DFT results

Compound & Space group & Method & Remark & Result \\
\hline
Pt4Sb4Ti2Zr & I-42m, #121 & r2SCAN + spin-orbit coupling & The undoped crystal's own electrons and holes change the coefficient by 10 μV/K or more up to 10¹⁹ per cm³ at 900 K, and the second set's often at heavier doping and lower temperature too. Those values hang on the gap, and on giving electrons and holes the same relaxation time. HSE06 gives these bands a gap of 1.40 eV & undoped Seebeck coefficient (600 K) -24 μV/K; undoped Seebeck coefficient (900 K) 5 μV/K \\
delafossite AgO2Sc & R-3m, #166 & DFT-r2SCAN & - & highest polar longitudinal frequency 689 cm-1 \\